| Crystal | Symmetry | Functional | Cell volume per atom [Å3/atom] |
|---|---|---|---|
| tetragonal MgPt$_5$P | P4/mmm | DFT-r2SCAN | 15.2 |